Crystal, Symmetry, Theory, Remark, E_f [eV/atom]
intermetallic YTiRu2, "P4/mmm, tetragonal", vdW-DF-cx, -, -0.47
Cs4OBrI, "I4mm, tetragonal", LDA, doubtful: it includes the strain energy of another functional's geometry, -1.61
BiCa4Te2Br, "I4/mmm, tetragonal", r2SCAN+D3(BJ), -, -1.78
strontium calcium nitride SrCaN12, "F222, orthorhombic", TPSS, doubtful: it includes the strain energy of another functional's geometry, -0.09
Si2SSe3, "Cm, monoclinic", vdW-DF2, -, -0.43
Rb6OTe2, P-3m1, r2SCAN+D3(BJ)-ATM, -, -1.23
sodium rhodium sulfide NaRhS2, "R-3m, rhombohedral", PBEsol, -, -0.81
zirconium titanium molybdenum sulfide ZrTiMo2S8, "Cm, monoclinic", SCAN, doubtful: it includes the strain energy of another functional's geometry, -1.10
strontium magnesium germanide SrMgGe, "Pnma, orthorhombic", PBEsol, -, -0.57
barium thallium telluride BaTl2Te4, "Cccm, orthorhombic", rev-vdW-DF2, -, -0.64
hafnium gallium lead arsenide Hf4GaPbAs6, "I-42m, tetragonal", r2SCAN, -, -0.65
TaVW2, P2/m, r2SCAN, -, -0.04
NiIrGeSi, "Pmn21, orthorhombic", HSE06, doubtful: it includes the strain energy of another functional's geometry, -0.59
Fe2RuCoSr2Si4, "C222, orthorhombic", MACE-MPA-0 (machine-learned potential), -, -0.47
silver gallium thallium oxide Ag2GaTlO4, "P-3m1, trigonal", LDA, doubtful: it includes the strain energy of another functional's geometry, -1.00
TaMoRu4Rh2, P4/mmm, BEEF-vdW, -, -0.21